Calculated properties

Calculations on a neutral Zr vacancy in Zr2Ag (I4/mmm) (27-atom cell, Ag-rich) with PET-OMat-S (machine-learned potential) yield a formation energy of 2.46 eV.

Calculations on a neutral C-on-B antisite in MgBC (P-6m2) (36-atom cell, from the pure elements) with DFT (PBEsol) yield a formation energy of 2.29 eV.

Calculations on a neutral O vacancy (next to 2 Hf and 1 Ti) in monoclinic Hf2TiVO8 (P2/m) (24-atom cell, from the pure elements) with DFT (PBEsol) yield a formation energy of 5.69 eV.

Calculations on a neutral Ga-on-As antisite in zinc-blende GaAs (F-43m) (54-atom cell, As-rich) with SevenNet-0+D3(BJ) (machine-learned potential) yield a formation energy of 1.92 eV.

With DFT (PBEsol), we obtain for a neutral In vacancy in hexagonal Ag4In (P-6m2) (40-atom cell, In-rich) a formation energy of -0.07 eV.

With DFT (PBE), we obtain for a neutral Cu vacancy (next to 4 Al and 8 Pt) in monoclinic Pt5AgCu3Al3 (P2/m) (24-atom cell, from the pure elements) (remark: doubtful: it includes the strain energy of another functional's geometry) a formation energy of 0.88 eV.

With r2SCAN meta-GGA, we obtain for a neutral Ga vacancy in rhombohedral ScGaN2 (R-3m) (28-atom cell, from the pure elements) (remark: doubtful) a formation energy of 6.03 eV.

Calculations on a neutral Se-on-Te antisite defect (site 2 of 3) in trigonal W3MoSe5Te3 (P3m1) (36-atom cell, from the pure elements) with MACE-MPA-0 (machine-learned potential) (remark: doubtful: it includes the strain energy of another functional's geometry) yield a formation energy of -0.91 eV.

Calculations on a neutral Ni vacancy in Na2NiAlF7 weberite (44-atom cell, from the pure elements) with DFT (PBEsol) (remark: doubtful) yield a formation energy of 3.00 eV.

With r2SCAN meta-GGA, we obtain for a neutral Ge vacancy in orthorhombic WMoGe2Si2 (Cmmm) (36-atom cell, from the pure elements) a formation energy of 1.59 eV.

Calculations on a neutral W vacancy (site 2 of 2) in WSiC2 (P3m1) (32-atom cell, from the pure elements) with DFT (PBEsol) yield a formation energy of 2.83 eV.

Calculations on neutral interstitial H in monoclinic Si7Ge6Sn (Cm) (42-atom cell, from the pure elements) with r2SCAN meta-GGA (remark: doubtful: it includes the strain energy of another functional's geometry) yield a formation energy of 1.61 eV.

Calculations on a neutral Ti vacancy in trigonal HfZr3Ti2N6 (P-3m1) (48-atom cell, from the pure elements) with SevenNet-0 (machine-learned potential) yield a formation energy of 3.57 eV.

Calculations on a neutral O vacancy (next to 2 Zr) in tetragonal HfZrO4 (P-4m2) (24-atom cell, from the pure elements) with DFT-LDA (remark: doubtful: it includes the strain energy of another functional's geometry) yield a formation energy of 6.84 eV.

With DFT (PBEsol), we obtain for a neutral Ga vacancy in rhombohedral ScGaAl2O6 (R3) (40-atom cell, from the pure elements) a formation energy of 8.73 eV.

With DFT-LDA, we obtain for a neutral As-on-Sb antisite defect (site 1 of 3) in tetragonal In6AsSb5 (P-4m2) (24-atom cell, from the pure elements) (remark: doubtful: it includes the strain energy of another functional's geometry) a formation energy of 0.08 eV.